Computed values

HSEsol predicts that monoclinic C₅MoTiZr₃ [Cm] has a density of states N(E) averaged over approximately EF ± 0.4 eV of 0.175 states/eV per atom.